DFT results

Q: What does r2SCAN+D3(BJ)-ATM give for ordered CdS<sub>0.2</sub>Se<sub>0.2</sub>Te<sub>0.6</sub> (space group R3m, rhombohedral)?
A: The mean electron effective mass is 0.10 electron masses.

Task: estimate the DFT-LDA result for Li<sub>3</sub>VSe<sub>2</sub>Te<sub>2</sub> (space group Cmm2, orthorhombic).
Answer: mean electron effective mass 1.75 electron masses

Task: estimate the DFT-LDA result for GaBiSSe3 (space group P1) (remark: doubtful).
Answer: mean electron effective mass 0.29 electron masses

Q: What does GGA-PBEsol give for FrRuCl<sub>6</sub> (space group R-3, rhombohedral) (remark: not the ground state; doubtful)?
A: The mean electron effective mass is 1.32 electron masses.

Q: What does HSE06 hybrid DFT give for Ga2AlN2P (space group Cm)?
A: The mean electron effective mass is 0.35 electron masses.

Task: estimate the r2SCAN meta-GGA result for Sr4MgCdP2As2 (space group Pm).
Answer: mean electron effective mass 0.30 electron masses

Q: What does r2SCAN meta-GGA give for ordered In<sub>0.2</sub>Ga<sub>0.4</sub>Al<sub>0.4</sub>N (space group Cm, monoclinic)?
A: The mean electron effective mass is 0.22 electron masses.

Task: estimate the rev-vdW-DF2 result for H<sub>2</sub>GaBr<sub>5</sub> (space group P1, triclinic).
Answer: mean electron effective mass 0.62 electron masses

Task: estimate the TASK result for GaBiIn<sub>2</sub>S<sub>6</sub> (space group Cm, monoclinic) (remark: doubtful).
Answer: mean electron effective mass 0.68 electron masses

Q: What does r2SCAN+D3(BJ)-ATM give for InGaAlSb2As (space group Cc)?
A: The mean electron effective mass is 0.06 electron masses.

Task: estimate the WC result for CsRb<sub>2</sub>As (space group Fm-3m, cubic).
Answer: mean electron effective mass 0.11 electron masses

Q: What does r2SCAN meta-GGA give for AgZn<sub>2</sub>AlTe<sub>4</sub> (space group I-42m, tetragonal)?
A: The mean electron effective mass is 0.13 electron masses.

Task: estimate the r2SCAN meta-GGA result for ordered In<sub>0.2</sub>Al<sub>0.8</sub>N (space group R3m, rhombohedral).
Answer: mean electron effective mass 0.33 electron masses

Q: What does r2SCAN meta-GGA give for ZnCN<sub>2</sub> (space group R-3m, rhombohedral)?
A: The mean electron effective mass is 0.67 electron masses.

Task: estimate the r2SCAN+D3(BJ) result for H<sub>2</sub>InBr<sub>5</sub> (space group P1, triclinic).
Answer: mean electron effective mass 0.69 electron masses

Task: estimate the r2SCAN+D3(BJ)-ATM result for Sr<sub>6</sub>Te<sub>4</sub>SSe (space group C2/m, monoclinic) (remark: doubtful).
Answer: mean electron effective mass 0.38 electron masses

Q: What does DFT-LDA give for CsIrSe<sub>2</sub> (space group P6<sub>3</sub>/mmc, hexagonal)?
A: The mean electron effective mass is 0.30 electron masses.

Q: What does GGA-PBEsol give for KIn<sub>2</sub>TaSe<sub>4</sub> (space group I-42m, tetragonal)?
A: The mean electron effective mass is 0.97 electron masses.

Task: estimate the HSE06 hybrid DFT result for Cd3Zn5S6Se2 (space group P3m1).
Answer: mean electron effective mass 0.18 electron masses

Q: What does r2SCAN meta-GGA give for ordered LaMo<sub>0.5</sub>W<sub>0.5</sub>N<sub>3</sub> (space group Pm, monoclinic)?
A: The mean electron effective mass is 0.44 electron masses.

Task: estimate the HSE06 hybrid DFT result for Ga4NAs2Sb (space group I-4).
Answer: mean electron effective mass 0.05 electron masses

Task: estimate the DFT-LDA result for PbCd<sub>3</sub>Te<sub>4</sub> (space group Cm, monoclinic).
Answer: mean electron effective mass 0.19 electron masses

Q: What does r2SCAN meta-GGA give for Cu<sub>2</sub>SiS<sub>2</sub>Te (space group Imm2, orthorhombic)?
A: The mean electron effective mass is 0.29 electron masses.

Q: What does HSE06 hybrid DFT give for BeHgCdO<sub>3</sub> (space group Imm2, orthorhombic)?
A: The mean electron effective mass is 0.18 electron masses.